DFT results

formula & case & method & remark & stable charge state q at E_F = E_V (amorphous ZrO2) [e] & thermodynamically stable charge state for E_F at the a-ZrO2 CBM [e] \\
\hline
Al on Zr's site near the interface of amorphous ZrO2 on amorphous Al2O3 & 4.7 Å into the amorphous ZrO2 from interface 1, at a site bonded to 6 O & TASK & one site in one model; shallow levels aren't counted & 1 & -1 \\